chalcopyrite InCuSe2 (I-42d) was studied in DFT (r2SCAN), where its copper electric field gradient (V_zz) equals 0.15 ×10²¹ V/m², its EFG asymmetry parameter η at the Cu site equals 0.00, its magnitude of C_Q(Cu) equals 0.790 MHz, its highest Cu NQR frequency equals 0.395 MHz, its indium electric field gradient (V_zz) equals 0.33 ×10²¹ V/m² and its EFG asymmetry parameter η at the In site equals 0.00.

FeZr3F15 (R-3c) was studied in r2SCAN+U, where its iron electric field gradient (V_zz) equals 0.63 ×10²¹ V/m², its EFG asymmetry parameter η at the Fe site equals 0.00, its zirconium electric field gradient (V_zz) equals -3.38 ×10²¹ V/m², its EFG asymmetry parameter η at the Zr site equals 0.16, its magnitude of C_Q(Zr) equals 14.4 MHz and its highest Zr NQR frequency equals 4.30 MHz.

monoclinic ZnMgRbCl5 (C2/c) was studied in r2SCAN+rVV10, where its rubidium electric field gradient (V_zz) equals 4.22 ×10²¹ V/m², its EFG asymmetry parameter η at the Rb site equals 0.17, its magnitude of C_Q(Rb) equals 13.6 MHz, its highest Rb NQR frequency equals 6.85 MHz, its magnesium electric field gradient (V_zz) equals -1.65 ×10²¹ V/m² and its EFG asymmetry parameter η at the Mg site equals 0.62.

triclinic Zn2HgCs2Br6 (P-1) was studied in r2SCAN+rVV10, where its cesium electric field gradient (V_zz) equals -3.15 ×10²¹ V/m², its EFG asymmetry parameter η at the Cs site equals 0.22, its magnitude of C_Q(Cs) equals 0.261 MHz, its highest Cs NQR frequency equals 0.056 MHz, its zinc electric field gradient (V_zz) equals -5.16 ×10²¹ V/m² and its EFG asymmetry parameter η at the Zn site equals 0.82.